Simulation summary

compound	case	method	remark	result
amorphous porous organosilicate (SiCOH) with a 2:3 molar ratio of methyl groups to silicon (Si27C18O45H54 structural model)	reaction Si-O + HF → Si-F + H-O of one molecule with one Si-O bond, at one 1.64 Å bond picked for a low transition state, with the attacked Si bonded to 3 O and 1 C, and the leaving O to 2 Si at an angle of 128° to the bond, with the molecule beside it, before it reacts	r2SCAN+rVV10	the glass is a bond-switching model	Bader charge of the attacked Si 3.14 e; Bader charge of the leaving O -1.63 e; Bader charge of the molecule's F -0.81 e; Bader charge of the transferred H 0.77 e
a-SiCN:H with 39 at.% H (modeled as Si36N22C28H54)	reaction Si-C + HF → Si-F + H-C of one molecule with one Si-C bond, at one 1.89 Å bond picked for a low product, with the attacked Si bonded to 1 H, 1 N and 2 C, and the leaving C to 1 H and 3 Si at angles of 90°, 110° and 146° to the bond, in the product	r2SCAN+rVV10	the glass is a bond-switching model	Bader charge of the attacked Si 2.96 e; Bader charge of the leaving C -1.43 e; Bader charge of the molecule's F -0.87 e; Bader charge of the transferred H 0.00 e
hydrogenated amorphous silicon carbide (SiC:H) with 42% H (modelled as Si40C44H60)	reaction Si-C + HF → Si-F + H-C of one molecule with one Si-C bond, at one 1.9 Å bond picked for a low transition state, with the attacked Si bonded to 4 C, and the leaving C to 4 Si at angles of 84°, 104° and 136° to the bond, at the transition state	r2SCAN+rVV10	the glass is a bond-switching model	Bader charge of the attacked Si 2.78 e; Bader charge of the leaving C -2.42 e; Bader charge of the molecule's F -0.80 e; Bader charge of the transferred H 0.34 e
amorphous carbon-doped silicon oxide (SiCOH) with a methyl/Si molar ratio of unity (represented by Si22C22O33H66)	reaction Si-CH3 + NH3 → Si-NH2 + CH4 of one molecule with one Si-CH3 bond, at one 1.84 Å bond picked as typical, with the attacked Si bonded to 3 O and 1 C, and the leaving C to 3 H and 1 Si at angles of 109°, 111° and 113° to the bond, before the molecule comes	r2SCAN+rVV10	the glass is a bond-switching model	Bader charge of the attacked Si 3.15 e; Bader charge of the leaving C -0.74 e